Calculated properties

HfO2 [Pca21], N on O's site next to interstitial H, charge +1, spin 1/2, on the O site with 3 Hf at a mean 2.10 Å, about C1 symmetry, nucleus: Hf with 6 O at 2.02 to 2.21 Å and 1 N at 2.49 Å, 2.49 Å from the atom with the most spin / r2SCAN on HSE06 geometries (remark: this charge is never the stable one; the electron may be partly the host's own; the isotropic part lacks core polarization) / isotropic ¹⁷⁷Hf hyperfine coupling a: 8.32 MHz / axial ¹⁷⁷Hf hyperfine coupling b (A∥ = a + 2b): 7.28 MHz